With r2SCAN+rVV10, we obtain for tetragonal Pd5Sn7 (I4mm) a density of states within about 0.4 eV of the Fermi energy of 0.349 states/eV per atom.
With OFR2, we obtain for hexagonal Zr6NiGa2 (P-62m) a density of states within about 0.4 eV of the Fermi energy of 1.066 states/eV per atom.
With PBEsol, we obtain for hexagonal CaBi (P6_3/mmc) a density of states within about 0.4 eV of the Fermi energy of 0.339 states/eV per atom.
With r²SCAN, we obtain for triclinic CuPbGeAs3 (P1) a density of states within about 0.4 eV of the Fermi energy of 0.176 states/eV per atom, a highest zone-center phonon frequency of the computed cell of 253.7 cm⁻¹ and a CuGe2As3–CuPb2As3 mixing energy (Cc endmembers as reference) of 8.763 meV/atom.
Calculations on Sb4Si3GeS4 (I-42m) with rVV10 yield a density of states within about 0.4 eV of the Fermi energy of 0.449 states/eV per atom.
Calculations on orthorhombic In2GaBSb4 (Pmm2) with optB88-vdW yield a density of states within about 0.4 eV of the Fermi energy of 0.103 states/eV per atom.
Calculations on hexagonal TaB2 with rSCAN yield a density of states within about 0.4 eV of the Fermi energy of 0.324 states/eV per atom.
Calculations on monoclinic ordered Pd4Sn0.5Ge0.5 (C2/m) with revTPSS yield a density of states within about 0.4 eV of the Fermi energy of 0.503 states/eV per atom.
Calculations on Re3N (P-6m2) with vdW-DF3-opt2 yield a density of states within about 0.4 eV of the Fermi energy of 0.437 states/eV per atom.
With MS-B86bl, we obtain for trigonal Pd9Mg2Cd (P-3m1) a density of states within about 0.4 eV of the Fermi energy of 0.835 states/eV per atom.
With PBEsol, we obtain for ZrW2AlC2 (P63/mmc) (on the lattice of ZrTa2AlC2) a density of states within about 0.4 eV of the Fermi energy of 0.502 states/eV per atom.
Calculations on tetragonal Zr5VAu2 (P-4m2) with HSE06 (remark: not the ground state) yield a density of states within about 0.4 eV of the Fermi energy of 0.538 states/eV per atom, a spin polarization P close to the Fermi level of -6.21 %, a highest zone-center phonon frequency of the computed cell of 240.4 cm⁻¹, a maximum local spin moment of 2.490 μB and a V3Au–Zr3Au mixing energy (Pm-3n endmembers as reference) of -45.76 meV/atom.
With r2SCAN+D3(BJ), we obtain for orthorhombic BaZn2AlSn (Fmm2) a density of states within about 0.4 eV of the Fermi energy of 0.324 states/eV per atom.
Calculations on cubic MoRu3 (Pm-3m) with r2SCAN+rVV10 yield a density of states within about 0.4 eV of the Fermi energy of 0.884 states/eV per atom.
With HSE06, we obtain for orthorhombic ZrMoSe4 (Pmmn) (keeping the ZrMoS4 lattice) a density of states within about 0.4 eV of the Fermi energy of 0.318 states/eV per atom.
With HSE06, we obtain for orthorhombic Zr3NiO (Cmcm) a density of states within about 0.4 eV of the Fermi energy of 0.475 states/eV per atom.
With PBEsol, we obtain for omega-phase Ti a density of states within about 0.4 eV of the Fermi energy of 1.145 states/eV per atom.
Calculations on Ca4Cu4SbAs3 (I4mm) (at 5 GPa) with PBEsol yield a density of states within about 0.4 eV of the Fermi energy of 0.140 states/eV per atom.
With r²SCAN, we obtain for tetragonal Hf2NbAu (P4/mmm) a density of states within about 0.4 eV of the Fermi energy of 0.955 states/eV per atom and a highest zone-center phonon frequency of the computed cell of 194.2 cm⁻¹.
Calculations on trigonal Mn2PtNi9 (P-3m1) with PBEsol yield a density of states within about 0.4 eV of the Fermi energy of 1.302 states/eV per atom, a spin polarization P close to the Fermi level of -14.57 %, a Voigt–Reuss–Hill shear modulus of 100.0 GPa, a Young's modulus (Voigt–Reuss–Hill average) of 258.6 GPa, a highest zone-center phonon frequency of the computed cell of 292.3 cm⁻¹ and a maximum local spin moment of 3.213 μB.
Calculations on monoclinic Hg2MnZnS2Se2 (Cm) with optB88-vdW (remark: not the ground state) yield a density of states within about 0.4 eV of the Fermi energy of 0.054 states/eV per atom, a spin polarization P close to the Fermi level of 85.49 % and a maximum local spin moment of 4.248 μB.
With TPSS, we obtain for orthorhombic ordered Ba0.5Sr0.5IrGe3 (Amm2) a density of states within about 0.4 eV of the Fermi energy of 0.382 states/eV per atom.
Calculations on monoclinic Ba2SrAu3O6 (C2/m) with mBEEF yield a density of states within about 0.4 eV of the Fermi energy of 1.152 states/eV per atom.
Calculations on orthorhombic ZrCu2Ge2 (Fmmm) with PBEsol (remark: doubtful: it relaxed to a cell whose proportions differ from the given one's by over 8%) yield a density of states within about 0.4 eV of the Fermi energy of 0.318 states/eV per atom and a highest zone-center phonon frequency of the computed cell of 316.1 cm⁻¹.